First-principles data

1. AlFI$_{2}$ adsorbed on the Al-terminated (110) surface of γ-TiAl: rev-vdW-DF2 (remark: some starts fell apart, so it may be short-lived) ΔZPVE on adsorption 0.01 eV, net adsorbate charge (Bader partitioning of the electron density) -1.26 e, adsorption-induced work function shift Δφ for a surface area of 1.37 nm² per adsorbate 0.39 eV, highest unscaled harmonic adsorbate frequency ω$_{max}$ 452 cm⁻¹
2. SiF$_{4}$/W(110): rev-vdW-DF2 ΔZPVE on adsorption 0.01 eV, net adsorbate charge (Bader partitioning of the electron density) -0.09 e, adsorption-induced work function shift Δφ for a surface area of 1.14 nm² per adsorbate -0.07 eV, highest unscaled harmonic adsorbate frequency ω$_{max}$ 978 cm⁻¹
3. CH$_{3}$CHCH$_{2}$ on the mixed aluminum/cobalt-terminated CoAl (110) surface: rev-vdW-DF2 ΔZPVE on adsorption 0 eV, net adsorbate charge (Bader partitioning of the electron density) -0.57 e, adsorption-induced work function shift Δφ for a surface area of 0.91 nm² per adsorbate -0.61 eV, highest unscaled harmonic adsorbate frequency ω$_{max}$ 3003 cm⁻¹
4. NHNH/Ru(10$\bar{1}$5): rev-vdW-DF2 ΔZPVE on adsorption 0.09 eV, net adsorbate charge (Bader partitioning of the electron density) -0.60 e, adsorption-induced work function shift Δφ for a surface area of 1.35 nm² per adsorbate -0.33 eV, highest unscaled harmonic adsorbate frequency ω$_{max}$ 3328 cm⁻¹
5. Zn(C2H5)(dmap) adsorbed on Ni(111), dmap: 1-dimethylamino-2-propoxide: rev-vdW-DF2 ΔZPVE on adsorption 0.02 eV, net adsorbate charge (Bader partitioning of the electron density) -0.17 e, adsorption-induced work function shift Δφ for a surface area of 1.32 nm² per adsorbate -1.37 eV, highest unscaled harmonic adsorbate frequency ω$_{max}$ 3051 cm⁻¹
6. CH$_{3}$OH on the mixed nitrogen/titanium-terminated TiN (100) surface: rev-vdW-DF2 ΔZPVE on adsorption 0.06 eV, net adsorbate charge (Bader partitioning of the electron density) -0.02 e, adsorption-induced work function shift Δφ for a surface area of 1.07 nm² per adsorbate -0.43 eV, highest unscaled harmonic adsorbate frequency ω$_{max}$ 3554 cm⁻¹
7. CH$_{3}$CCH/Ir(111): rev-vdW-DF2 ΔZPVE on adsorption 0.07 eV, net adsorbate charge (Bader partitioning of the electron density) -0.23 e, adsorption-induced work function shift Δφ for a surface area of 1.03 nm² per adsorbate -0.67 eV, highest unscaled harmonic adsorbate frequency ω$_{max}$ 3015 cm⁻¹
8. PF$_{3}$ adsorbed at the Ni-terminated (100) face of δ-Ni$_{2}$Si, with axes b < a < c: rev-vdW-DF2 ΔZPVE on adsorption 0.05 eV, net adsorbate charge (Bader partitioning of the electron density) -0.02 e, adsorption-induced work function shift Δφ for a surface area of 1.05 nm² per adsorbate 0.23 eV, highest unscaled harmonic adsorbate frequency ω$_{max}$ 824 cm⁻¹
9. CH$_{3}$CH(CH$_{3}$)CH$_{3}$ on Al-terminated Al$_{3}$Ta(110): rev-vdW-DF2 ΔZPVE on adsorption 0.01 eV, net adsorbate charge (Bader partitioning of the electron density) -0.08 e, adsorption-induced work function shift Δφ for a surface area of 1.4 nm² per adsorbate -0.06 eV, highest unscaled harmonic adsorbate frequency ω$_{max}$ 2992 cm⁻¹
10. CpH adsorbed on Rh(111): rev-vdW-DF2 ΔZPVE on adsorption 0 eV, net adsorbate charge (Bader partitioning of the electron density) -0.11 e, adsorption-induced work function shift Δφ for a surface area of 1.01 nm² per adsorbate -0.88 eV, highest unscaled harmonic adsorbate frequency ω$_{max}$ 3071 cm⁻¹
11. TaCp(CO)4 adsorbed on Si-terminated TaSi2(10-12): rev-vdW-DF2 (remark: the surface itself rearranges) ΔZPVE on adsorption -0.04 eV, net adsorbate charge (Bader partitioning of the electron density) -1.56 e, adsorption-induced work function shift Δφ for a surface area of 2.04 nm² per adsorbate -0.53 eV, highest unscaled harmonic adsorbate frequency ω$_{max}$ 3161 cm⁻¹
12. SiH3N(CH3)2 adsorbed on Si-terminated HfSi(210) (axes b < c < a): rev-vdW-DF2 ΔZPVE on adsorption 0.04 eV, net adsorbate charge (Bader partitioning of the electron density) -0.59 e, adsorption-induced work function shift Δφ for a surface area of 1.07 nm² per adsorbate -0.33 eV, highest unscaled harmonic adsorbate frequency ω$_{max}$ 3023 cm⁻¹
13. CH$_{3}$NH$_{2}$/Mo(321): rev-vdW-DF2 ΔZPVE on adsorption 0.07 eV, net adsorbate charge (Bader partitioning of the electron density) 0.03 e, adsorption-induced work function shift Δφ for a surface area of 1.11 nm² per adsorbate -0.74 eV, highest unscaled harmonic adsorbate frequency ω$_{max}$ 3380 cm⁻¹
14. BH2N(C(CH3)(NCH(CH3)2))(CH(CH3)2) adsorbed on Cu(111): rev-vdW-DF2 ΔZPVE on adsorption -0.01 eV, net adsorbate charge (Bader partitioning of the electron density) -0.24 e, adsorption-induced work function shift Δφ for a surface area of 1.41 nm² per adsorbate -1.22 eV, highest unscaled harmonic adsorbate frequency ω$_{max}$ 3100 cm⁻¹
15. SiH$_{2}$I$_{2}$ on the mixed cobalt/silicon-terminated CoSi (100) surface: rev-vdW-DF2 (remark: an adsorbate has partly split; some starts fell apart, so it may be short-lived) ΔZPVE on adsorption -0.03 eV, net adsorbate charge (Bader partitioning of the electron density) -0.17 e, adsorption-induced work function shift Δφ for a surface area of 1.17 nm² per adsorbate -0.08 eV, highest unscaled harmonic adsorbate frequency ω$_{max}$ 2118 cm⁻¹
16. HN(CH$_{3}$)$_{2}$/Co(0001): rev-vdW-DF2 ΔZPVE on adsorption 0.06 eV, net adsorbate charge (Bader partitioning of the electron density) 0.07 e, adsorption-induced work function shift Δφ for a surface area of 0.85 nm² per adsorbate -1.19 eV, highest unscaled harmonic adsorbate frequency ω$_{max}$ 3301 cm⁻¹